Simulation summary

When a single gas-phase pair of neutral Pd and Hg atoms (zero of energy at infinitely separated atoms, lowest electronic state obtained) is calculated with scalar-relativistic PBE0 (remark: not checked against measurements), the pair interaction energy at an interatomic distance of 0.9 Å is 467.5 eV, the pair interaction energy at an interatomic distance of 1 Å is 297.1 eV, the pair interaction energy at an interatomic distance of 1.1 Å is 192.4 eV, the pair interaction energy at an interatomic distance of 1.2 Å is 126.2 eV, the pair interaction energy at an interatomic distance of 1.3 Å is 82.86 eV and the pair interaction energy at an interatomic distance of 1.4 Å is 54.26 eV. When gaseous FeI2(CO)3 (name: tricarbonyldiiodoiron) is calculated with binary-encounter-Bethe (BEB) theory on Hartree-Fock orbitals with an ωB97M-V threshold (remark: not checked against measurements; Hartree-Fock's electronic state may differ from DFT's; a ground state's spin is unsure), the maximum total electron-impact ionization cross section is 20.1 Å² and the incident electron energy at maximum ionization cross section is 70 eV. When the etch step *WO2 + *O → WO3(g) (the W is an adatom, and takes O from the terrace) on W(110) with 8.0 O per nm² on its terrace (1.13 nm² cell) is calculated with r2SCAN+rVV10, the W-O separation at the saddle point (bond formed in the reaction) is 2.37 Å, the W–O separation at the saddle point (shortest of 3 bonds broken in the reaction) is 2.06 Å, the W–O separation at the saddle point (longest of 3 bonds broken in the reaction) is 2.68 Å and the ν_imag of the transition state (lower bound) is 168 cm^-1. We ran harmonic transition-state theory on rev-vdW-DF2 on the reaction Al(N(CH3)2)F* → Al(N(CH3)2)* + F* on Al-terminated Al3Ta(110) (remark: this method missed its lab check on barriers) and found that its log10 kf(200 °C) in s⁻¹ is 3.2, its log10 kf(300 °C) in s⁻¹ is 4.8, its log10 kf(400 °C) in s⁻¹ is 5.9 and its log₁₀(k_−1/s⁻¹), reverse step, per site with θ = 1 for each reacting adsorbate, T = 300 °C is 12.1. We ran r2SCAN+rVV10 on a 4-atom Au cluster on a free monolayer of MoS2, with one top S in 16 missing (lowest form found, unreacted with the surface) (remark: this method missed its lab check) and found that its formation energy per metal atom (reference: bulk metal) is 1.11 eV and its Eb/n relative to isolated gas-phase atoms (positive = bound) is 2.71 eV. When TiO₂ in the rutile structure with Hf occupying 1 of the Ti sites in 8 formula units (C2/m phase, (110) film, biaxial strain of -2%) is calculated with r2SCAN+rVV10 (remark: not checked against measurements; for one orientation of the dopants), the calculated bandgap energy is 2.34 eV. When the Ir + Ir system (two neutral atoms in free space) (most stable electronic state found) is calculated with scalar-relativistic r2SCAN, the energy spacing of the two most stable electronic configurations identified at an interatomic distance of 1.1 Å is 0.19 eV, the energy spacing of the two most stable electronic configurations identified at an interatomic distance of 1.2 Å is 0.26 eV, the energy spacing of the two most stable electronic configurations identified at an interatomic distance of 1.3 Å is 0.71 eV, the energy spacing of the two most stable electronic configurations identified at an interatomic distance of 1.5 Å is 0.85 eV, the energy spacing of the two most stable electronic configurations identified at an interatomic distance of 1.6 Å is 0.40 eV and the energy spacing of the two most stable electronic configurations identified at an interatomic distance of 1.8 Å is 0.02 eV. We ran scalar-relativistic r2SCAN on a single gas-phase pair of neutral Be and Ge atoms (lowest state identified, negative values mean the germanium end is negative) and found that its dipole moment with the atoms 1.4 Å apart is -1.23 D, its dipole moment with the atoms 1.5 Å apart is -1.53 D, its dipole moment with the atoms 1.6 Å apart is -1.67 D, its dipole moment with the atoms 1.8 Å apart is -1.82 D and its dipole moment with the atoms 2 Å apart is -1.52 D. When interstitial O in a stack of amorphous HfO2 between Ru(0001) electrodes (1.5 Å from the electrode's outer plane at interface 2, 10.5×10¹³ per cm²) is calculated with r2SCAN (remark: one site in one model; only its sign was checked against measurements), the electron injection barrier shift (positive = EWF increase) is 0.05 eV. When wurtzite GaN with 8.33% Mg and 8.33% Si on the cation sublattice ((0001)-oriented film at -2% biaxial strain, single Ga₄₀Mg₄Si₄N₄₈ special quasirandom structure, monodomain) is calculated with PBEsol (remark: not checked against measurements), the piezoelectric stress constant e33 is 0.54 C/m², the piezoelectric stress constant e31 is -0.64 C/m², the piezoelectric stress constant e15 is -0.42 C/m² and the e31,eff of a substrate-clamped thin film is -0.77 C/m². We ran B2GP-PLYP-D3(BJ)//ωB97X-D3(BJ) on the gas-phase dissociation StBu → tBu + S (parent molecule: tert-butanethiyl radical) (remark: not checked against measurements) and found that its BDE at 0 K is 2.87 eV. When adsorbed SiCl₄ on clean GaN(101̄0) (coverage 1.01 per nm², reacted: split into SiCl3 (on Ga and N) and Cl (on Ga), 1 Si-Cl bond opened) is calculated with r2SCAN+rVV10 (remark: not checked against measurements; other products may be lower), the adsorption energy with surface reaction, referenced to the gas-phase molecule (exothermic negative) is -3.01 eV. We ran harmonic transition-state theory on rev-vdW-DF2 on dissociation of H from adsorbed BHOC(CF₃)(CHC(CF₃)(O)), leaving BOC(CF₃)(CHC(CF₃)(O))* with H* also adsorbed, at Rh(111) (remark: this method missed its lab check on barriers) and found that its log₁₀(k_−1/s⁻¹), reverse step, per site with θ = 1 for each reacting adsorbate, T = 300 °C is 12.1. We ran HSE06+rVV10 on r2SCAN+rVV10 geometries on one Ag atom on free-standing monolayer 1H-WS2 with two S vacancies, one in each face and as close as they can be (remark: the same calculation in r2SCAN+rVV10 missed its lab check) and found that its −ΔE_ads at the most stable site, relative to the free atom is 2.26 eV, its transition-state energy relative to the isolated atom, for passage through the sheet is 2.74 eV, its energy change from an adatom on the pristine sheet to the most stable site is -1.69 eV and its saddle-point energy for permeation through the sheet, relative to an adatom on the pristine sheet is 3.31 eV. We ran HSE06 on a substitutional Si impurity at the N site (Si_N) in AlN (spin-polarized, total moment 0 μB at charge state +5 and 1 μB at charge state +4, not the lowest-energy structure but a metastable one at charge state +4) (remark: the same atoms are lower as another defect; it has rearranged away from the named sites; one charge is never the lowest (negative U); an unsure charge correction; such energies were too low in their lab check) and found that its vertical luminescence energy for conduction-band electron capture, initial defect charge +5 is 2.16 eV and its vertical hole photoionization energy of the defect in charge state +5 is 3.44 eV. When H atoms randomly occupying interstitial sites in cubic Al [Fm3̄m, cubic] (defect-to-lattice-site ratio 12.0:100) is calculated with r2SCAN on PBEsol geometries, the approximate Al share of the projected DOS at the Fermi level is 98 % and the approximate H share of the projected DOS at the Fermi level is 2 %. We ran r2SCAN-D4//ωB97X-D3(BJ) on the gas-phase dissociative electron attachment e⁻ + AsH(tBu) → As(tBu)⁻ + H (remark: not checked against measurements) and found that its thermochemical threshold at 0 K is 2.01 eV. We ran DD-RSH-CAM on a substitutional Ir impurity at the Si site (Ir_Si) in β-Si₃N₄ and found that its full width at half maximum of the emission band at 300 K for electron capture at charge 0 is 0.69 eV. When the reaction Si-H* + B2H6 → Si-B2H5* + H2 on H-terminated Si(100)-(2×1), one H per surface dimer atom (surface cell area 1.18 nm²) is calculated with optB88-vdW//r2SCAN+rVV10 (remark: r2SCAN+rVV10 missed its lab check on barriers; a lower path may exist; other bonds change too), the activation barrier from the adsorbed state is 1.54 eV and the apparent barrier (transition state vs. separated reactants) is 1.26 eV. We ran RPBE ΔSCF on r2SCAN+rVV10 geometries on an O atom (bonded to C and Al, and to Ru of the surface) of intact adsorbed AlMe2(OiPr) on adsorbate-free Ru (0001) facet (adsorbed at an areal density of 0.99/nm²) (remark: its lab check passed, but had no case like this; at best metastable, as a reacted form is lower) and found that its O 1s BE (vs. EF, one-point calibration to experiment) is 531.37 eV. We ran r2SCAN+rVV10 on a free-standing (01-12) film of 8 cation layers cut from α (corundum, R-3c) Al2O3 (indexed on a 4.8 × 4.8 × 13.0 Å cell, with 1 HCl taken up on each face per 24 Å² cell) (remark: not checked against measurements) and found that its average bond distance of surface chlorine coordinated by 1 cation is 2.21 Å, its Bader charge averaged over surface Cl atoms with 1 cation–Cl bond is -0.79 e, its average bond length d_avg of surface O coordinated to 3 metal atoms is 1.83 Å, its mean Bader charge qB of μ_3-O at the surface is -1.64 e, its average bond length d_avg of surface O coordinated to 4 metal atoms is 1.92 Å and its mean Bader charge qB of μ_4-O at the surface is -1.68 e. We ran transition-state theory on r2SCAN-D4//PBE0-D3(BJ) on the gas-phase reaction AlEt3 + H2S → AlEt2(SH) + C2H6 (remark: not checked against measurements; the barrier from the reactants' complex may be much higher) and found that its log10 k_eff (s⁻¹) per molecule at 100 Pa co-reactant pressure and 200 °C is 3.2, its log10 k_eff (s⁻¹) per molecule at 100 Pa co-reactant pressure and 300 °C is 3.0 and its log10 k_eff (s⁻¹) per molecule at 100 Pa co-reactant pressure and 400 °C is 2.9. When a Zn atom (bonded to 4 O; 3.83 Å from the defect) at interstitial H (charge +1; as a hydroxyl; nearest metals Ga at 2.5 Å, Zn at 2.6 Å, In at 2.7 Å, Zn at 2.8 Å and In at 3.0 Å) in amorphous In-Ga-Zn-O (In:Ga:Zn = 2:1:1) is calculated with LAK on r2SCAN geometries (remark: such values missed their lab check; a learned potential made the glass; includes a lasting rearrangement of the glass), the zinc-67 quadrupolar coupling C_Q is -15.2 MHz. We ran HSE06 on wurtzite AlN with Zn on 12.5% of the cation sites and compensating vacancies on 4.17% of the N sites (zero pressure, one Al₄₂Zn₆N₄₆ SQS) (remark: the same calculation in r2SCAN+rVV10 missed its lab check) and found that its ε∞ (E ⊥ c) is 4.28 and its electronic dielectric constant along [0001] is 4.49. When 4H-SiC:Te (P63mc, [Te] = 1.3×10²¹ cm⁻³, 2.78% of C sites) (periodic array of neutral dopants, site beside 4 Si (hexagonal), at the undoped r2SCAN lattice, site symmetry m) is calculated with r2SCAN (remark: not checked against measurements; another form is close in energy, and other methods may prefer it), the stress-free strain along c is 1.001 %, the basal-plane strain upon cell relaxation is 0.971 %, the Δa/a per unit doping concentration is 7.30 Å3 and the calculated change in Eg due only to the lattice strain from the dopants is 0.000 eV. When gaseous SnCl3(OEt) (name: trichloro(ethoxo)tin) is calculated with ωB97X-D3(BJ), the zero-point energy is 2.033 eV. We ran r2SCAN+rVV10 on r2SCAN geometries on one impact of a neutral 48 eV Ar atom on (0001) surface of graphite (incident along the normal, on a line that passes 0.08 Å from C at the top and 1.36 Å from C at the top, slab at 0 K, at the moment of the greatest force on the projectile) (remark: not checked against measurements; one trajectory, not a mean) and found that its relative potential energy (reference: substrate at rest, projectile far from the surface) is 21.78 eV. We ran HISS on oxygen vacancy in low-density amorphous InGaZnO₄ (4.75 g/cm³) (S4 (168-atom structural model)) (remark: a learned potential made the glass; not checked against measurements; corrected for the glass's own relaxation) and found that its CTL (+2/0) depth from the CBM, most stable site at each charge is 0.35 eV. We ran ωB97M-V//ωB97X-D3(BJ) on the dissociative attachment process e + C₂HCl₃ → H⁻ + CCl₂CCl in the gas phase (parent molecule: trichloroethylene) (remark: not checked against measurements) and found that its thermochemical threshold at 0 K is 3.97 eV. We ran ωB97X-D3(BJ) on gaseous TaHF3 (name: trifluorohydridotantalum) and found that its q_Hirshfeld(Ta) is 0.80 e, its q_Hirshfeld(H) is -0.12 e, its least positive Hirshfeld charge at a single F center is -0.23 e, its most positive Hirshfeld charge on a single F atom is -0.22 e, its Hirshfeld spin population ρ_spin(Ta) is 0.88 and its Hirshfeld spin population ρ_spin(H) is 0.02. When gaseous BH2(NMe3) (name: dihydrido(trimethylamine)boron) is calculated with ωB97X-D3(BJ), the zero-point energy is 3.930 eV. We ran HSE06-D3(BJ)//r2SCAN+rVV10 on the reaction [C2H3O2]H* + Ru(EtCp)2 → [C2H3O2]Ru(EtCp)* + EtCpH (Ru(EtCp)2 = bis(ethylcyclopentadienyl)ruthenium) at a full inhibitor layer of acetic acid (bound by AcOH + OH* → C2H3O2* + H2O; 3.9 per nm²), less one molecule per cell, on amorphous Ta₂O₅ surface bearing 4.7 OH groups per nm² (surface cell area 1.27 nm²) (remark: not checked against measurements; from a constrained structure, not a true saddle; one patch of a glass that a learned potential made; the slab has a lower form) and found that its apparent barrier (transition state vs. separated reactants) is 1.08 eV and its activation barrier from the adsorbed state is 2.69 eV.